Crystal & Symmetry & Method & Remark & Bulk modulus [GPa] & observed \\
\hline
3R-Se$_2$W & - & rev-vdW-DF2 & - & 50 & Se2W (P63/mmc): bulk modulus 72 GPa \\
Se & P3$_1$21, trigonal & DFT (PBE) & doubtful: it relaxed to a cell whose proportions differ from the given one's by over 8% & 9 & bulk modulus 8.3 GPa (298 K) \\
CuNiSe2 & P3m1 & PET-OMat-S (machine-learned potential) & - & 77 & - \\
MgSnAs2 & P3m1 & DFT (PBE) & - & 43 & - \\
InNi$_2$O$_6$Y & R3, rhombohedral & PET-OMat-S (machine-learned potential) & - & 109 & - \\
cubic GeO$_3$Ti & - & DFT (PBE) & - & 180 & - \\
GaAlAs2 & P3m1 & SevenNet-l3i5+D3(BJ) (machine-learned potential) & - & 67 & - \\
InN$_6$ScY$_4$ & P-6m2, hexagonal & MACE-MPA-0 (machine-learned potential) & - & 115 & - \\
ScInO3 & R3c & DFT (PBEsol) & - & 175 & - \\
Ba$_3$HfO$_9$Ti$_2$ & P-3m1, trigonal & MACE-MPA-0 (machine-learned potential) & - & 163 & - \\
B1 AlAs & - & GFN1-xTB (tight binding) & - & 90 & AlAs (zincblende, F-43m): bulk modulus 77 GPa \\
Ba$_2$Hf$_3$O$_9$Sr & P-3m1, trigonal & MACE-MPA-0 (machine-learned potential) & - & 161 & - \\
fcc Zr & - & CHGNet 0.3.0 (machine-learned potential) & - & 96 & Zr (P63/mmc): bulk modulus 89.8 GPa \\
N$_5$Sc$_4$Y & R-3m, rhombohedral & PET-OMAD-S (machine-learned potential) & - & 195 & - \\
SeTe$_2$Zn$_3$ & I-4m2, tetragonal & DFT-LDA & - & 59 & - \\
O$_4$SiTi & F-43m, cubic & DFT (PBEsol) & - & 117 & - \\